First-principles data

1. pristine (100) surface of TiN, reaction [C4H9S]* + SiH2I2 → I* + [C4H9S]SiH2I* at a full inhibitor layer of butanethiol (bound by BuSH → C4H9S* + ½ H2; 5.6 per nm²), less one molecule per cell,, 1.78 nm² cell, gas at 10 Pa: transition-state theory on r²SCAN+rVV10 (remark: not checked against measurements; other bonds change too; the product can fall back, so it assumes a further step that takes 1 s; the reference layer relaxed to a lower form; with estimated vibrations) log10 of the net turnover frequency in s⁻¹ at 250 °C, neglecting competing reactions -15.5, log10 of the net turnover frequency in s⁻¹ at 400 °C, neglecting competing reactions -15.0, log10 of the net turnover frequency in s⁻¹ at 550 °C, neglecting competing reactions -14.6